Q: What does PBEsol give for Ag₂InGa₂Sn₃ (space group C222) (remark: doubtful: the cell and its end members may not have kept one structure)?
A: The energy relative to the composition-weighted average of Ag₂In₃Sn₃ and Ag₂Ga₃Sn₃ in their C222 forms is -2.957 meV atom⁻¹.